## β-Si3N4 (space group P63/m), Hf on Si's site, charge -1, spin 1/2, about Cs symmetry, nucleus: Si with 4 N at 1.65 to 1.75 Å, 3.06 Å from the atom with the most spin, mean of 2 alike
HSE06 results
remark: the isotropic part lacks core polarization
isotropic HFCC of ²⁹Si: -63.8 MHz
²⁹Si dipolar hyperfine coupling T (A∥ = a_iso + 2T): -3.11 MHz

## 4H-SiC (space group P6₃mc), Vac_Si-N_C pair, 4H polytype, charge -2, spin 1/2, on the hexagonal site of C and the quasi-cubic site of Si, about C1 symmetry, nucleus: Si with 4 C at 1.84 to 1.90 Å, 1.84 Å from the atom with the most spin
DD-PBE0 on HSE06 geometries results
remark: the isotropic part lacks core polarization
isotropic HFCC of ²⁹Si: 27.8 MHz
²⁹Si dipolar hyperfine coupling T (A∥ = a_iso + 2T): 1.07 MHz